Zn3CdMg2O6 [Pmmm, orthorhombic] by MACE-MPA-0 (machine-learned potential) -> elastic Debye temperature θ_D 496.1 K
Cd3ZnO4 [Pm-3m, cubic] by GGA-PBE -> elastic Debye temperature θ_D 357.3 K